First-principles data

[DFT (r2SCAN)] Ba2ScPd4Sb3 [P-4m2]: plasma frequency = 3.08 eV, square root of the mean-square Fermi velocity = 4.37 ×10⁵ m/s, resistivity–mean free path product (ρλ) = 23.9 ×10⁻¹⁶ Ω m², ωp,min = 2.27 eV, maximum plasma frequency = 3.41 eV, ρλ product along the best axis = 19.2 ×10⁻¹⁶ Ω m²
[DFT (r2SCAN)] TaCrIr2 [I4/mmm]: plasma frequency = 3.43 eV, square root of the mean-square Fermi velocity = 3.12 ×10⁵ m/s, resistivity–mean free path product (ρλ) = 14.8 ×10⁻¹⁶ Ω m², ωp,min = 3.11 eV, maximum plasma frequency = 3.58 eV, ρλ product along the best axis = 13.9 ×10⁻¹⁶ Ω m²